Au2Ru2MoTa (space group Amm2) by DFT (PBEsol) (remark: doubtful: the cell and its end members may not have kept one structure) -> energy relative to the composition-weighted average of TaRuAu and MoRuAu in their I4mm forms 13.59 meV per atom